Simulation summary

crystal & symmetry & theory & result \\
\hline
Pt3Zn2Al & Cmmm, #65 & DFT-r2SCAN & worst-axis ρ0λ 17.8 ×10⁻¹⁶ Ω m² \\
LiMgSeI & R3m, #160 & r2SCAN+rVV10 & m* of holes parallel to the (001) plane 1.2 m_e; hole effective mass along c 2.4 m_e \\
Mg3In4Sn & C2/m, #12 & DFT-r2SCAN & interband contribution to ε2 at 0.5 eV 133; interband contribution to ε2 at 0.75 eV 60; interband contribution to ε2 at 1 eV 47; interband contribution to ε2 at 1.25 eV 29; interband contribution to ε2 at 1.5 eV 21; interband contribution to ε2 at 2 eV 13 \\
Ca3Mg & P4/mmm, #123 & DFT-r2SCAN & Vzz at the Mg nucleus 0.11 ×10²¹ V/m²; quadrupole asymmetry parameter for magnesium 0.00; Mg quadrupolar coupling constant CQ (absolute value) 0.518 MHz; highest zero-field quadrupole resonance frequency of the Mg nuclei 0.156 MHz \\